With DFT-r2SCAN, we obtain for an In dopant on an Au site (InAu) in BaMgAu2Ga in I-4m2 (1 in 10) a DOS within ~0.4 eV of E_F of 0.516 states/eV per atom.
Calculations on an Au dopant on a Cu site (AuCu) (site 5 of 5) in PtCu5 in Cm (1 in 30) with DFT-HSE06 yield a DOS within ~0.4 eV of E_F of 0.268 states/eV per atom.
With DFT-HSE06, we obtain for a Ga dopant on a Si site (GaSi) (next to 3 Ge, 3 Mo, 2 Si and 1 Ta) in TaMo3Ge4Si4 in Pm (6.25% Ga) a DOS within ~0.4 eV of E_F of 0.187 states/eV per atom.
With vdW-DF2, we obtain for TiCo6Al5 in Cmmm a DOS within ~0.4 eV of E_F of 0.615 states/eV per atom.